Simulation summary

When a Bi-for-Ge substitution (Bi_{Ge}) in CdBeGeO4 in I-4, #82 (1/5 substitution) is calculated with GW (G₀W₀@r2SCAN) (remark: doubtful), the calculated largest energy gap near the Fermi level is 1.374 eV.
We ran PBEsol on a Ga-for-B substitution (Ga_{B}) (site 5 of 5) in AlB5N6 in P3m1, #156 (20% Ga-doped) and found that its calculated largest energy gap near the Fermi level is 2.507 eV and its calculated HOMO-LUMO energy gap ΔE_HL is 2.507 eV.
We ran r2SCAN on a Pb-for-Bi substitution (Pb_{Bi}) in BiNiF5 in C2/c, #15 (1/4 substitution) (remark: not the ground state) and found that its calculated largest energy gap near the Fermi level is 2.208 eV and its calculated HOMO-LUMO energy gap ΔE_HL is 0.032 eV.
We ran HSE06 on OsBaF6 in R-3m, #166 (remark: doubtful) and found that its calculated largest energy gap near the Fermi level is 2.200 eV.
We ran RS-DDH on Sn substituting for Sb in Rb3SbF6 in R3 (1 in 4) (remark: doubtful) and found that its calculated largest energy gap near the Fermi level is 3.673 eV.
We ran r2SCAN on a Sr-for-Na substitution (Sr_{Na}) in Au3Na2KAs2 in R-3m, #166 (1/8 substitution) and found that its calculated largest energy gap near the Fermi level is 0.507 eV and its calculated HOMO-LUMO energy gap ΔE_HL is 0.000 eV.
We ran TM on a Br-for-S substitution (Br_{S}) (site 2 of 4) in MnSb2S4 in P-1, #2 (1/16 substitution) (remark: not the ground state; doubtful: the moment doesn't fit the electron count, so bands are partly filled on this k-mesh) and found that its calculated largest energy gap near the Fermi level is 0.581 eV and its calculated HOMO-LUMO energy gap ΔE_HL is 0.000 eV. In the lab, undoped MnSb2S4 (phase not stated) shows a band gap of 1.0 eV (600 to 750 K, thermal gap, electrical conductivity).
When a Si-for-P substitution (Si_{P}) (next to 1 Al and 3 Ga) in AlGa3P4 in I212121, #24 (1/16 substitution) is calculated with LDA, the calculated largest energy gap near the Fermi level is 1.145 eV and the calculated HOMO-LUMO energy gap ΔE_HL is 0.000 eV.